Computed values

Formula; System; Theory; Remark; Result
amorphous InGaO_x (In/Ga = 1/5); "O atom (bonded to 2 In and 1 Ga; 3.99 Å from the defect) at an O vacancy (charge +2; the missing O was bonded to 1 In and 3 Ga; nearest metals In at 2.0 Å, Ga at 2.2 Å, Ga at 2.4 Å, Ga at 2.8 Å and Ga at 3.3 Å)"; HSE06 on r2SCAN geometries; "such values missed their lab check; a learned potential made the glass; includes a lasting rearrangement of the glass"; electric quadrupole coupling constant C_Q of the O-17 nucleus 5.84 MHz
reaction Mo((CH3)3CN)2(N(CH3)2)2* + O* → Mo((CH3)3CN)2(CH3NCH2)(N(CH3)2)* + OH* on Mo(110); -; optB88-vdW//rev-vdW-DF2; the same calculation in rev-vdW-DF2 missed its lab check; activation barrier from reactants adsorbed at infinite separation 1.53 eV
Ni(iPr-DAD)2/SiH₃Cl thermal ALD of NiSi₂ on Si-terminated NiSi₂(111); doses: 10 Pa for 2 s then 100 Pa for 10 s, with 5 s purges, iPr-dad: 1,4-diisopropyl-1,4-diazabutadiene; a mean-field microkinetic model on rev-vdW-DF2 (worse than guessing on published processes); "this model missed its lab check; growth from the precursor alone may be false; the model has no sink for the precursor's carbon, so any that stays limits growth; some by-products' volatility is assumed; no growth of NiSi2, with solid Si3N4 favoured; that may be false, as this functional puts deposition too far uphill"; "net Ni GPC at 100 °C 0.00 atoms/nm²; net Si GPC at 100 °C 0.00 atoms/nm²"
gas-phase reaction Te(OiPr)2 → TeH(OiPr) + Me2CO; -; PBE0-D3(BJ); -; "magnitude of the imaginary vibrational frequency at the first-order saddle point 464 cm⁻¹; C-H distance of the breaking bond at the TS 1.307 Å; Te-O distance of the breaking bond at the TS 2.179 Å; internuclear distance of the partially formed Te-H bond in the activated complex 1.877 Å"
the reactant complex of the gas-phase reaction MoCl5 + Si(NH2)(OSiH3)3 → Mo(NH2)Cl4 + SiCl(OSiH3)3; "doublet; second reactant: a molecular model of an amino group on oxide; surface modeled: silicon oxynitride"; PBE0-D3(BJ)//ωB97X-D3(BJ); not checked against measurements; enthalpy minus the summed enthalpies of the isolated reactants, all at 298 K -103.1 kJ/mol
amorphous InGaZnO4 (cooled at 270 K/ps); Ga atom (bonded to 5 O at 1.89 to 2.06 Å), defect-free, quenched sample 2; LAK on r2SCAN geometries; "such values missed their lab check; a learned potential made the glass"; ⁷¹Ga quadrupole coupling constant (C_Q) -20.9 MHz
Hf(NMe2)4 adsorbed on bare NiAl(110); coverage 1.08 per nm², intact; rev-vdW-DF2; the same calculation in r2SCAN+rVV10 missed its lab check; adsorption energy (negative if bound) -2.16 eV
gaseous TiHF⁻; doublet, anion of: fluorohydridotitanium; ωB97X-D3(BJ); a ground state's spin is unsure; "harmonic normal-mode frequency no. 1 of 3 counted from the lowest 298 cm⁻¹; harmonic normal-mode frequency no. 2 of 3 counted from the lowest 587 cm⁻¹; harmonic normal-mode frequency no. 3 of 3 counted from the lowest 1376 cm⁻¹"
bare (0001)-oriented α-Al₂O₃ substrate; ordered monolayer of the phosphonic acid C11H25O4P (R-PO(OH)2 → RPO3H* + H*, R = 11-hydroxyundecyl, H* on a surface anion); rev-vdW-DF2; "not checked against measurements; a small difference, which magnifies errors; at one density or more, protons moved, so the layer isn't quite the equation's product; at one density or more, includes a rearrangement of the surface"; "energy change per molecule added on taking the packing density from 2.56 to 3.41 per nm² (negative if energy is released) -2.4 eV; energy change per molecule added on taking the packing density from 3.41 to 5.11 per nm² (negative if energy is released) -3.9 eV"
amorphous SiO2 of ordinary density, built by bond switching; one CH4 molecule, at one cell's lowest site, centred 3.34 Å from the nearest atom of the undisturbed glass, closest contact H to O 2.93 Å; r2SCAN on r2SCAN+rVV10 geometries; "not checked against measurements; the glass is a bond-switching model"; binding energy of the dissolved species in the host (free gas as zero, negative if bound) -0.10 eV
SiO₂ on strained Si₀.₇₅Ge₀.₂₅(001), lattice-matched in-plane to Si; Si dangling bond (backed by two Si and one Ge, a model of the Pb1 centre) near the interface, 1.0 Å into the Si0.75Ge0.25 from interface 1, total charge +1, reaction: Si-H + H in a bond of the channel → bare Si + H2; r2SCAN meta-GGA; "one path at one site in one model; an end point may not be fully relaxed; the same calculation in HSE06 missed its lab check"; "saddle-point energy referenced to the lone neutral dangling bond, a free H₂ molecule and a hole at the Si₀.₇₅Ge₀.₂₅ VBM 1.06 eV; EFS relative to isolated DB⁰ + H₂(g) + h⁺ at the Si₀.₇₅Ge₀.₂₅ VBM 0.53 eV"
rearranged form of bare β-Ga2O3(010), after replacing 10.2 O per nm² by S; 1.37 nm² cell; r2SCAN+rVV10; a rebuilt layer, which a real surface needn't reach; vacuum level offset between the modified and unmodified surfaces (modified minus unmodified), referenced to the bulk-like region of the slab -0.35 eV